Calculated properties

Task: estimate the RPBE//rev-vdW-DF2 result for the reaction Al(C2H5)2(acac)* → Al(C2H5)(acac)* + C2H5* on Al/Sc-terminated Al3Sc(111) (acac: acetylacetonate) (remark: the reactant is unbound in this method, so this means little).
Answer: transition-state energy relative to the adsorbed reactant 1.15 eV

Q: What does r²SCAN on r²SCAN+rVV10 geometries give for a C atom (in C6H5S; bonded to H and 2 C, and to Mo of the surface; C-C 1.43 to 1.46 Å, C-surface Mo 2.23 Å; one of 2 alike) of reacted PhSH (split into C6H5S (on Mo) and H (on Mo)) on clean Mo(110) surface (adsorbed at an areal density of 0.89/nm²) (remark: other products may be lower)?
A: The ground-state partial charge on C from Bader analysis is -0.14 e, the C Bader charge (core-hole state, incl. hole charge) is -1.29 e and the adsorbate's uptake of Bader electrons in response to core ionisation (overstates the charge transfer) is 0.87.

Q: What does r²SCAN give for a Ga atom (bonded to 4 O; 3.24 Å from the defect) at interstitial H (charge -1; as H on metal; nearest metals In at 1.7 Å, Zn at 3.0 Å, Ga at 3.2 Å, Zn at 3.4 Å and Zn at 3.5 Å) in melt-quenched amorphous InGaZnO4 (quench rate 270 K/ps) (remark: such values missed their lab check; a learned potential made the glass; usually not the lowest form at this charge)?
A: The C_Q(⁷¹Ga) is 14.7 MHz and the η (EFG) is 0.48.

Task: estimate the r²SCAN+rVV10//rev-vdW-DF2 result for SiFI* → SiI* + F* on the Si-terminated TaSi2(10-12) surface (remark: not checked against measurements).
Answer: energy of reaction with all species adsorbed separately -0.36 eV